DFT results

HSE06 on r2SCAN geometries run on amorphous InGaZnO4 cooled from the melt at 270 K/ps, O atom (bonded to 1 Ga and 2 Zn; to 1 Ga and 3 Zn without the defect; 3.06 Å from the defect) at interstitial H (charge -1; as H on metal; nearest metals Zn at 1.6 Å, In at 2.1 Å, Ga at 2.3 Å, Ga at 2.9 Å and Ga at 3.0 Å) (remark: such values missed their lab check; a learned potential made the glass; usually not the lowest form at this charge) finished: nuclear quadrupole coupling constant C_Q of ¹⁷O = 5.56 MHz